DFT results

Task: estimate the ωB97M-V without VV10//ωB97X-D3(BJ) result for gaseous CCl3O (name: trichloromethoxy radical) (remark: not checked against measurements).
Answer: mean static electronic polarizability ⟨α⟩ 9.38 Å³

Q: What does ωB97M-V without VV10//ωB97X-D3(BJ) give for gaseous RhCl2(NH2) (name: amidodichlororhodium) (remark: not checked against measurements; a ground state's spin is unsure)?
A: The mean static electronic polarizability ⟨α⟩ is 11.9 Å³.

Task: estimate the ωB97M-V without VV10//ωB97X-D3(BJ) result for gaseous SnMe(NH2)2 (name: diamido(methyl)tin) (remark: not checked against measurements).
Answer: mean static electronic polarizability ⟨α⟩ 12.1 Å³

Task: estimate the ωB97M-V without VV10//ωB97X-D3(BJ) result for gaseous Nb(OEt)3 (name: triethoxoniobium) (remark: not checked against measurements).
Answer: mean static electronic polarizability ⟨α⟩ 22.4 Å³

Task: estimate the ωB97M-V without VV10//ωB97X-D3(BJ) result for gaseous ReO(NMe2) (name: (dimethylamido)oxorhenium) (remark: not checked against measurements).
Answer: mean static electronic polarizability ⟨α⟩ 13.2 Å³

Q: What does ωB97M-V without VV10//ωB97X-D3(BJ) give for gaseous Ta(SH)5 (name: pentakis(sulfanyl)tantalum) (remark: not checked against measurements)?
A: The mean static electronic polarizability ⟨α⟩ is 23.7 Å³.

Task: estimate the ωB97M-V without VV10//ωB97X-D3(BJ) result for gaseous MoCl5(NH2) (name: amidopentachloromolybdenum) (remark: not checked against measurements).
Answer: mean static electronic polarizability ⟨α⟩ 20.8 Å³

Q: What does ωB97M-V without VV10//ωB97X-D3(BJ) give for gaseous TaF5(NMe3) (name: pentafluoro(trimethylamine)tantalum) (remark: not checked against measurements)?
A: The mean static electronic polarizability ⟨α⟩ is 12.9 Å³.